r²SCAN+D3(BJ) run on InGa7Se6S2 in P3m1 (remark: without LO-TO splitting) finished: top zone-centre optical mode = 329 cm-1
DFT (PBEsol) run on Y₂ZrP₃ in No. 139, under biaxial strain of +0.5% in the (001) plane (remark: without LO-TO splitting) finished: top zone-centre optical mode = 339 cm-1